Crystal  Symmetry  System  Theory  Mean atomic volume [Å³ per atom]
triclinic C28F14S2  #2  -  r²SCAN+D3(BJ)  12.1
MgLaNi4  F-43m  -1.5% biaxial strain in the (001) plane  DFT (r2SCAN)  14.6